Computed values

Crystal & Case & Functional & Remark & Result \\
\hline
wurtzite CoO(0001) with 5.7 bridging OH per nm² (a model of cobalt's native oxide), carrying the product of MoCl5 → MoCl4* + Cl* & H2 adsorbed, 1.40 nm² cell, gas at 10 Pa & transition-state theory on HSE06-D3(BJ)//r²SCAN+rVV10 & not checked against measurements; the precursor's own reaction is doubtful & log10 of the equilibrium fractional coverage by the intact molecule at 250 °C, ignoring reactions -11.5 \\
4H-SiC & $\mathrm{Si_{C}}$–$\mathrm{V_{C}}$ complex, 4H polytype, charge 0, C1 symmetry, atom: the defect's Si, with 4 Si as neighbours & r²SCAN & - & maximum eigenvalue of the atom's 3×3 on-site Hessian block (all other atoms frozen) 26.9 eV/Å²; second-largest eigenvalue of the single-atom Hessian (all other atoms frozen) 25.9 eV/Å²; on-site force constant along the softest direction (all other atoms fixed) 20.7 eV/Å² \\